[MPB, on r2SCAN with the gap of HSE06] Be5Si2N6 [C222, orthorhombic]: min. wavelength for anomalous dispersion (negative β_2) in a waveguide = 472 nm
[MPB, on r2SCAN with the gap of HSE06] paraelectric SrBi2Ta2O9 [I4/mmm, tetragonal]: min. wavelength for anomalous dispersion (negative β_2) in a waveguide = 601 nm
[MPB, on r2SCAN with the gap of HSE06] Lu2ScAlO6 [P21/c]: min. wavelength for anomalous dispersion (negative β_2) in a waveguide = 513 nm
[MPB, on r2SCAN with the gap of HSE06] ThSi3O8 [C2/m]: min. wavelength for anomalous dispersion (negative β_2) in a waveguide = 526 nm
[MPB, on r2SCAN+rVV10 with the gap of HSE06] LiBe2InTe4 [I-4, tetragonal]: min. wavelength for anomalous dispersion (negative β_2) in a waveguide = 846 nm
[MPB, on r2SCAN with the gap of HSE06] Hf2TiO6 [I4_1/a, tetragonal]: min. wavelength for anomalous dispersion (negative β_2) in a waveguide = 536 nm
[MPB, on r2SCAN with the gap of HSE06] SrSn3O4 [P-62c, hexagonal]: min. wavelength for anomalous dispersion (negative β_2) in a waveguide = 891 nm
[MPB, on r2SCAN with the gap of HSE06] ZnAl2SiN4 [Pmn2_1, orthorhombic]: min. wavelength for anomalous dispersion (negative β_2) in a waveguide = 542 nm
[MPB, on r2SCAN with the gap of HSE06] ScAl(BO3)2 [R-3]: min. wavelength for anomalous dispersion (negative β_2) in a waveguide = 547 nm
[r2SCAN+D4 with the gap of HSE06] tungstenite (WS2) [P6_3/mmc, hexagonal] (remark: the shortest wavelength that was tried): min. wavelength for anomalous dispersion (negative β_2) in a waveguide = 860 nm
[MPB, on r2SCAN with the gap of HSE06] TaBO4 [I4_1/a, tetragonal]: min. wavelength for anomalous dispersion (negative β_2) in a waveguide = 551 nm
[MPB, on r2SCAN with the gap of HSE06] MgBe2AlN3 [R3m, rhombohedral]: min. wavelength for anomalous dispersion (negative β_2) in a waveguide = 496 nm
[MPB, on r2SCAN with the gap of HSE06] TiSn7O16 [Immm]: min. wavelength for anomalous dispersion (negative β_2) in a waveguide = 631 nm
[MPB, on r2SCAN+rVV10 with the gap of HSE06] BeSi7B55As7 [P1, triclinic] (remark: the shortest wavelength that was tried): min. wavelength for anomalous dispersion (negative β_2) in a waveguide = 626 nm
[MPB, on r2SCAN with the gap of HSE06] AlBO3 [P6_322, hexagonal]: min. wavelength for anomalous dispersion (negative β_2) in a waveguide = 527 nm
[MPB, on r2SCAN with the gap of HSE06] SnGe2O6 [C2/c]: min. wavelength for anomalous dispersion (negative β_2) in a waveguide = 682 nm
[MPB, on r2SCAN with the gap of HSE06] Lu3TaNb2O12 [C2/c, monoclinic]: min. wavelength for anomalous dispersion (negative β_2) in a waveguide = 551 nm
[MPB, on r2SCAN with the gap of HSE06] AlSi4C4N [Cmc2_1, orthorhombic]: min. wavelength for anomalous dispersion (negative β_2) in a waveguide = 504 nm
[MPB, on r2SCAN with the gap of HSE06] AgAlP2S6 [P2/c]: min. wavelength for anomalous dispersion (negative β_2) in a waveguide = 654 nm
[MPB, on r2SCAN with the gap of HSE06] Hf2SnO6 [Pbcn], gap: HSE06: min. wavelength for anomalous dispersion (negative β_2) in a waveguide = 543 nm
[MPB, on r2SCAN with the gap of HSE06] BeSi3B21P3 [Pm, monoclinic] (remark: the shortest wavelength that was tried): min. wavelength for anomalous dispersion (negative β_2) in a waveguide = 704 nm
[MPB, on r2SCAN with the gap of HSE06] TaNb2B3O12 [I4_1/amd, tetragonal]: min. wavelength for anomalous dispersion (negative β_2) in a waveguide = 547 nm
[MPB, on r2SCAN+rVV10 with the gap of HSE06] HgCd3Te4 [P-43m]: min. wavelength for anomalous dispersion (negative β_2) in a waveguide = 1389 nm
[MPB, on r2SCAN with the gap of G0W0 from r2SCAN] Hf4TiSn3O16 [P2], gap: G0W0: min. wavelength for anomalous dispersion (negative β_2) in a waveguide = 543 nm
[MPB, on r2SCAN+rVV10 with the gap of HSE06] NaSiB6 [Imma, orthorhombic]: min. wavelength for anomalous dispersion (negative β_2) in a waveguide = 579 nm
[MPB, on r2SCAN+rVV10 with the gap of HSE06] C [Immm, orthorhombic]: min. wavelength for anomalous dispersion (negative β_2) in a waveguide = 1109 nm
[MPB, on r2SCAN with the gap of HSE06] B2S3 [Cmc2_1, orthorhombic] (remark: the shortest wavelength that was tried): min. wavelength for anomalous dispersion (negative β_2) in a waveguide = 1031 nm
[MPB, on r2SCAN with the gap of HSE06] Lu3Ga2Al3O12 [Ia-3d, cubic]: min. wavelength for anomalous dispersion (negative β_2) in a waveguide = 531 nm
[MPB, on r2SCAN with the gap of HSE06] Lu2ScGaO6 [P2_1/c, monoclinic]: min. wavelength for anomalous dispersion (negative β_2) in a waveguide = 517 nm
[MPB, on r2SCAN with the gap of HSE06] HfTa3SiB3O16 [P-4m2, tetragonal]: min. wavelength for anomalous dispersion (negative β_2) in a waveguide = 532 nm
[MPB, on r2SCAN+rVV10 with the gap of HSE06] ordered Ga0.75Al0.25Sb [P-43m, cubic] (remark: the shortest wavelength that was tried): min. wavelength for anomalous dispersion (negative β_2) in a waveguide = 1294 nm
[MPB, on r2SCAN with the gap of HSE06] Bi4MgO9 [P2/c, monoclinic]: min. wavelength for anomalous dispersion (negative β_2) in a waveguide = 835 nm